When monoclinic ordered GaSn0.75Ge0.25Se in #8 is calculated with SevenNet-l3i5 (machine-learned potential) (remark: doubtful: it includes the strain energy of another functional's geometry), the excess enthalpy over a mechanical mixture of R-3m GaGeSe and R-3m GaSnSe is 5.428 meV atom⁻¹.